Calculated properties

monoclinic HfO<sub>2</sub> in No. 14, (Sr<sub>Hf</sub> + Ba<sub>Hf</sub>) complex by HSE06 (remark: the host may rearrange around Ba_Hf–Sr_Hf(0)) => charge-state transition level (0/2-) referenced to the VBM 1.68 eV, charge-state transition level (0/2-) under the CBM 4.01 eV
Ni<sub>7</sub>Pt in No. 225, neutral V<sub>Pt</sub>, Pt-rich by r2SCAN => formation energy 2.37 eV
BaSbO<sub>2</sub>Cl(110) surface in No. 63, Ba termination above Cl by r2SCAN => surface energy 0.56 J/m²
YMgAu4 in C2/m, (11-2) surface, ending in YMgAu4 over YMgAu4 by r2SCAN => outward displacement of the outermost Au atoms relative to the slab centre -0.04 Å, outward displacement of the outermost Y atoms relative to the slab centre 0.04 Å, outward displacement of the outermost Mg atoms relative to the slab centre -0.06 Å